Computed values

| Crystal | Space group | Functional | n(Pb 6s) per atom summed over filled states | Normalized first moment of the occupied Pb 6s projected density of states about EF [eV] | n(Pb 6p) per atom summed over filled states | Normalized first moment of the occupied Pb 6p projected density of states about EF [eV] |
|---|---|---|---|---|---|---|
| Ca3Pd3Tl2Pb | Amm2 | DFT-r2SCAN | 1.7 | -8.78 | 3.1 | -2.43 |